Simulation summary

[PBE] InGaScAlO6 (space group Cm): InGaAl2O6–InGaSc2O6 mixing energy (Cm endmembers as reference) = 62.61 meV atom⁻¹